Computed values

GGA-PBEsol gives AlAs2In2Sb [Imm2] (remark: doubtful) a Hill-averaged shear modulus G_H of 26.80 GPa, an E_VRH of 68.89 GPa, an isotropic Poisson ratio (VRH) of 0.285, a hardness (Vickers, empirical estimate) of 4.046 GPa, a longitudinal wave speed c_L in a polycrystal of 4.166 km s⁻¹ and a transverse sound velocity v_t of the polycrystalline aggregate of 2.283 km s⁻¹.

GGA-PBEsol predicts that the (100) face of AlGa2P2Sb [I-4m2] (4.1 Å thick layer) has an ionisation energy of 4.78 eV.